DFT results

Within r²SCAN, hcp Ru (P63/mmc) is found to have a density of 12.39 g/cm³, a mean distance to the nearest neighbour of 2.644 Å, a lattice constant a of 2.709 Å, a lattice constant c of 4.265 Å and a shortest distance from Ru to another atom of 2.644 Å. In experiments on Ru (P63/mmc), the density is 12.1 g/cm³ (hcp, 298 K) and a = 2.706, c = 4.282 Å (hcp, 293 K).

AlIn3N2As2 (Pmm2) was studied in PBEsol, where its formation energy equals -0.07 eV per atom.

C18H8Se4 (P21/c) was studied in HSE06+D3, where its electron effective mass equals 3.01 electron masses.

Pt3CoCa2 (R-3m) was studied in r²SCAN (remark: not the ground state), where its density equals 11.14 g/cm³, its mean distance to the nearest neighbour equals 2.743 Å, its lattice constant a equals 5.490 Å, its lattice constant c equals 12.41 Å and its mean distance from the Co site to its 6 nearest neighbours equals 2.605 Å.

RuNb5 (P4/mmm) was studied in MACE-MPA-0 (machine-learned potential), where its bulk modulus equals 214 GPa.

CdMgTe2 (P-3m1) was studied in r²SCAN, where its bulk modulus equals 52 GPa.

Within r²SCAN, Zn8S5Se2Te (P3m1) is found to have a median energy of the optical transitions of 6.190 eV.

Bi2TeO6 (Cmce) (at 9 GPa) was studied in SG4, where its hole mass (harmonic mean over directions) equals 4.283 m_e and its median energy of the optical transitions equals 6.822 eV.